- Ga4Al3N5P2 (Cm), Hg substituting for Ga (site 3 of 4), 1 in 8: r2SCAN+D3(BJ) substitutional energy 3.51 eV